crystal  case  functional  remark  result
α-cristobalite SiO2(101) with 4.9 single silanols per nm²  reaction O-SiMe3* + Ti(OiPr)4 → O-Ti(OiPr)3* + SiMe3(OiPr) (inhibitor's displacement; following O-H* + SiMe3(NMe2) → O-SiMe3* + HNMe2; the grafted Si is bonded to one O of the surface), 1.63 nm² cell  HSE06-D3(BJ)//r2SCAN+rVV10  not checked against measurements; a higher saddle may lie on the way; a lower path may exist  energy barrier measured from the adsorbed state 2.33 eV; ETS relative to separated reactants 0.80 eV; reverse barrier from the adsorbed products 1.68 eV; overall activation energy, largest rise from any state to a later one, with desorption included 2.33 eV
hydroxylated β-Ga2O3(010), with 5.8 terminal OH and 5.8 bridging OH per nm²  reaction O-H* + Ga(acac)3 → O-Ga(acac)2* + Hacac (first ligand exchange), 1.37 nm² cell  ωB97M-V//r2SCAN+rVV10  r2SCAN+rVV10 missed its lab check on barriers  energy barrier measured from the adsorbed state 0.83 eV; ETS relative to separated reactants -0.62 eV; reverse barrier (from the adsorbed state) 0.85 eV
a-Si:H with 10 at.% H (H₁₂Si₁₀₈ model)  reaction Si-H + HBr → Si-Br + H2 of one molecule with one Si-H bond, single Si–H bond (1.49 Å) chosen for a low TS energy, attacked Si with neighbours H at 1.49, Si at 2.32, Si at 2.32, Si at 2.35 Å, leaving H with 1 Si neighbours  rev-vdW-DF2 on r2SCAN+rVV10 geometries  barely checked against measurements; a learned potential made the glass; other bonds change too; probably about 0.2 eV too low, to judge by coupled cluster on molecules; the highest of 3 saddles; a higher saddle may lie on the way  activation energy relative to the molecule's lowest-energy state next to the bond 0.09 eV
clean Ge(001)-2×1  reaction SiCl4(g) → SiCl3* + Cl* (dissociative adsorption; the two halves go to neighbouring atoms of two dimers in one row) at whichever two nearby dimer atoms give the lowest path (bare Ge and bare Ge), 2.56 nm² cell  RPBE//r2SCAN+rVV10  r2SCAN+rVV10 missed its lab check on barriers; a lower path may exist  energy barrier measured from the adsorbed state 0.61 eV; ETS relative to separated reactants 0.89 eV; energy barrier of the reverse step 1.47 eV; overall energy barrier (largest rise from any state to a later one) 0.89 eV
InN (11-20) surface, otherwise clean  reaction NH3(g) + Cl* → NH2* + HCl(g) (exchange with a surface group; the molecule's H atom bonds to the surface group's Cl atom, and the rest of the molecule stays on the surface) at a surface In atom, adjacent N-H group, surface supercell of 1.40 nm²  HSE06-D3(BJ)//r2SCAN+rVV10  not checked against measurements; no saddle was found; the reference surface relaxed to a lower form; the surface rearranged as it relaxed  energy barrier measured from the adsorbed state 3.18 eV
amorphous Si3N4 with 4.3 NH2 and 4.3 NH per nm²  etch step (*N)2Si(OH)2 + H2O(g) → (*N)Si(OH)3 + *NH (H2O breaking the Si-N back bond; once the site has reacted with 1 H2O), at the Si that starts bonded to O at 1.65, O at 1.66, N at 1.74 and N at 1.74 Å, whose 1.74 Å bond breaks, 1.16 nm² cell  rev-vdW-DF2//r2SCAN+rVV10  r2SCAN+rVV10 missed its lab check on barriers; its edge-sharing tetrahedra may be unusually reactive; one patch of a glass that a learned potential made; one site of one small amorphous model; the surface is metastable, as it has a lower form  activation energy Ea with respect to the adsorbed reactant state 1.47 eV; TS energy relative to isolated reactants 0.78 eV; Ea (reverse) 1.17 eV
amorphous Si2N2O with 1.7 NH2, 3.4 OH and 3.4 NH per nm²  etch step (*NH)(*O)Si(OH)2 + H2O(g) → (*O)Si(OH)3 + *NH2 (H2O breaking the Si-N back bond; once the site has reacted with 1 H2O), at the Si that starts bonded to O at 1.62, O at 1.63, O at 1.66 and N at 1.71 Å, whose 1.71 Å bond breaks, 1.18 nm² cell  rev-vdW-DF2//r2SCAN+rVV10  r2SCAN+rVV10 missed its lab check on barriers; its edge-sharing tetrahedra may be unusually reactive; one patch of a glass that a learned potential made; one site of one small amorphous model; the surface is metastable, as it has a lower form  activation energy Ea with respect to the adsorbed reactant state 2.02 eV; TS energy relative to isolated reactants 1.29 eV; Ea (reverse) 0.43 eV
hydroxylated (001) surface of anatase TiO₂, bearing 4.7 terminal OH groups per square nanometre  reaction O-H* + O-Ti(OH)3* → (O)2Ti(OH)2* + H2O (condensation; following O-H* + TiCl4 → O-TiCl3* + HCl and then O-TiCl3* + H2O → O-TiCl2(OH)* + HCl and then O-TiCl2(OH)* + H2O → O-TiCl(OH)2* + HCl and then O-TiCl(OH)2* + H2O → O-Ti(OH)3* + HCl; the grafted Ti is bonded to two O of the surface), A = 1.28 nm² per surface cell  ωB97M-V//r2SCAN+rVV10  not checked against measurements  activation energy barrier (Ea) 0.51 eV; reverse barrier from the adsorbed products 0.14 eV
clean InP(111)A-2×2  reaction Sb(CH3)3(g) → Sb(CH3)2* + CH3* (dissociative adsorption; Sb(CH3)2 goes to the P atom and CH3 to the In atom) at two bonded surface atoms (bare In and bare P), 1.80 nm² cell  RPBE//r2SCAN+rVV10  r2SCAN+rVV10 missed its lab check on barriers; a higher saddle may lie on the way; a spin crossing wasn't calculated; its electronic state is in doubt; the path was followed in a higher electronic state  energy barrier measured from the adsorbed state 1.89 eV; ETS relative to separated reactants 1.84 eV; reverse reaction barrier measured from an intermediate 1.24 eV
(-111) crystal plane of beta-phase ZrF₄, as a surface  ligand transfer F* + SiCl3(CH3) → Cl* + SiFCl2(CH3), which hands Cl to a top Zr atom (originally bonded to 6 F), surface area of 1.80 nm² per cell  ωB97M-V//r2SCAN+rVV10  r2SCAN+rVV10 missed its lab check on barriers  energy barrier from the adsorbed state 1.03 eV; transition state energy with respect to the separated reactants 0.39 eV; reverse barrier from the adsorbed products 1.26 eV; overall energy barrier, desorption included (largest energy rise from any state to any later state) 1.03 eV
pristine AlN(10-10)  reaction NH2N(CH3)2(g) → NH2* + N(CH3)2* (dissociative adsorption; NH2 goes to the N atom and N(CH3)2 to the Al atom) at two top atoms that face each other across a trough (bare Al and bare N), in-plane supercell area of 1.23 nm²  r2SCAN+rVV10  this method missed its lab check on barriers  reaction barrier with respect to the adsorbed initial state 2.61 eV; TS energy relative to isolated reactants -0.22 eV; Ea (reverse) 0.91 eV
otherwise bare Ge(111) (2×2) adatom surface  reaction Cl* + H* → HCl(g) (recombinative desorption) at an adatom and the nearest rest atom (Ge-Cl and Sn-H), A = 1.66 nm² per surface cell  r2SCAN+rVV10  this method missed its lab check on barriers  activation energy barrier (Ea) 1.07 eV; reverse barrier from the adsorbed products 0.26 eV